Calculations on CuNiInF6 (P-31c) with hybrid DFT (HSE06) yield a computed band gap of 1.47 eV.

With DFT (r2SCAN), we obtain for Sr3Ag4Al2 (C2/m) a computed band gap of 0.00 eV.

With hybrid DFT (HSE06), we obtain for Re2O3(PO4)2 (Pnma) a computed band gap of 1.96 eV.

With r2SCAN+rVV10, we obtain for Ba2ScAlSe5 (Cmc21) a computed band gap of 1.85 eV.